DFT results

| Formula | Space group | Case | Theory | Remark | Surface energy [J/m²] |
|---|---|---|---|---|---|
| Nb5Ge3C | P63/mcm | (21-32) surface | r²SCAN+rVV10 | - | 2.5 |
| (101) infinite-layer CaCuO$_2$ surface | - | - | r2SCAN | - | 1.2 |
| (21-34) ordered In$_{1.5}$Al$_{0.5}$O$_3$ surface | R-3 | - | r2SCAN | - | 1.4 |
| (001) ordered Hf$_{0.25}$Zr$_{0.75}$O$_2$ surface | P-42m | - | r2SCAN | - | 1.4 |
| (113) SrTe$_2$Zn surface | Pnma | - | r²SCAN+rVV10 | perhaps lowered by a distortion | 0.5 |
| (311) Al$_7$Hf$_6$Pd$_{16}$ surface | Fm-3m | - | r2SCAN | - | 1.9 |
| Sr3Ti2O7 | P4/mmm | (001) surface | r2SCAN | - | 0.8 |
| (010) Be$_2$MnO$_{10}$Si$_2$Y$_2$ surface | P2$_1$/c | - | r²SCAN+U | - | 1.4 |
| Li2V4O11 | C2/m | (001) surface | r²SCAN+U+rVV10 | perhaps lowered by a distortion | 0.5 |
| (331) Be$_3$Po$_4$Zn surface | P-43m | - | r2SCAN | - | 0.4 |
| (100) Ir$_2$PdRuTe$_8$ surface | P-1 | - | r²SCAN+rVV10 | - | 0.7 |
| (0001) Ge$_3$Pr$_3$Sm$_2$ surface | P6$_3$/mcm | - | PBEsol | - | 1.0 |
| Li2HoYTe4 | P2/m | (101) surface | r2SCAN | may be polar | 0.4 |
| (1-10) Nb$_{12}$O$_{44}$Sn$_7$ surface | P-1 | - | r2SCAN | may be polar | 1.1 |
| (230) ordered In$_{0.25}$Al$_{0.75}$P surface | Pmn2$_1$ | - | r2SCAN | - | 0.9 |
| (350) B$_2$CdIr$_5$MgNi surface | Cmmm | no spin | r²SCAN+U | - | 2.0 |